DFT results

formula	case	functional	remark	e²qQ/h of ⁷³Ge [MHz]	η
rutile GeO2	gallium dopant on a germanium site, charge 0, spin 1/2, about Cs symmetry, nucleus: Ge with 6 O at 1.83 to 2.00 Å, 2.0 Å from the atom with the most spin	HSE06	the sign means little, as η is near 1	18.7	1